monoclinic niobium tin selenide NbSnSe4 [C2/m, No. 12]; r2SCAN+rVV10 (remark: doubtful: it includes the strain energy of another functional's geometry); formation enthalpy -0.65 eV/atom
trigonal potassium molybdenum osmium oxide KMoOsO6 [P312, No. 149]; SCAN; net magnetic moment μ 0.33 μB per atom
tetragonal hafnium titanium nitride HfTi4N5 [I4/mmm, No. 139], +2.25% [110] uniaxial strain, lateral dimensions fixed; PET-MAD-S 1.6 (machine-learned potential); elastic strain energy 7.887 meV atom⁻¹; σ (uniaxial, tension positive) 10.74 GPa
trigonal Nb4W2Mo3 intermetallic [P-3m1, No. 164], -1% (0001) biaxial strain; r²SCAN; out-of-plane strain ε⊥ for the (0001) orientation 1.191 %